Calculated properties

- zinc blende ZnTe, substitutional Re impurity at the Zn site (Re_Zn): DD-RSH-CAM distance from the Re atom to its nearest neighbour, Te (charge -1) 2.66 Å, displacement of the Re atom from the lattice site (charge -1) 0.06 Å, distance from the Re atom to its nearest neighbour, Zn (charge -2) 2.51 Å, displacement of the Re atom from the lattice site (charge -2) 0.39 Å